| Crystal | System | Theory | m(C) within the atomic spheres at t = 33.83 fs [μB] | m(C) within the atomic spheres at t = 40.21 fs [μB] | m(C) within the atomic spheres at t = 49.88 fs [μB] | m(C) within the atomic spheres at t = 62.4 fs [μB] | m(C) within the atomic spheres at t = 74.99 fs [μB] |
|---|---|---|---|---|---|---|---|
| bare WC(0001), ending in W | recoil ejection of C from the surface, kick along the outward normal to the C atom, which has 6 C-W bonds to the surface and lies 1.35 Å below the highest atom, 0.88 nm² cell at 0 K, one trajectory after a recoil of 12.58 eV | r2SCAN molecular dynamics | 0.67 | 0.86 | 0.97 | 1.00 | 1.01 |